{"formula": "CoSi2(111) without adsorbates, its outer trilayer consisting of one Co plane between two Si planes", "case": "surface Si atom (bonded to 3 Co and Si, and to C of the adsorbate; level with the adsorbate-free surface's top heavy atom) beside intact adsorbed MgCp2, coverage 0.91 per nm²", "xc": "r2SCAN+rVV10", "remark": "partly dissociated, with a bond stretched by over 18%", "Si-Co bond length (min) [angstrom]": 2.27, "longest Si-Co bond distance [angstrom]": 2.29, "r(Si-Si) [angstrom]": 2.57, "Si–C bond length to the adsorbate [angstrom]": 2.15}